compound & case & method & remark & result \\
\hline
ZnO (P63mc) with Al on 2.78% of the Zn sites (1.2×10²¹ cm⁻³) & periodic array of neutral dopants, at the undoped r2SCAN lattice, no spin-orbit coupling & r2SCAN & the same calculation in HSE06 missed its lab check & calculated change in the band gap (undoped host with as many electrons in jellium) -0.025 eV; rise of the absorption edge (undoped host with as many electrons in jellium) 1.335 eV; optical effective mass (undoped host with as many electrons in jellium) 0.469 m_e; unscreened plasma energy (undoped host with as many electrons in jellium) 1.86 eV \\
β-phase Si$_{3}$N$_{4}$ (0001) surface with areal densities of 6.0 NH$_{2}$/nm² and 6.0 NH/nm² & band of the N-C stretch of CH3 bonded to N (the 3rd highest in wavenumber of 3 such; 2 modes per cell) at the reacting site after the step N-H* + Hf(NEtMe)4 → N-Hf(NEtMe)3* + HNEtMe, 1.5 nm² supercell & rev-vdW-DF2 & such values missed their lab check in r2SCAN+rVV10; the product may have lower forms & harmonic wavenumber (intensity-weighted mean) 976 cm-1 \\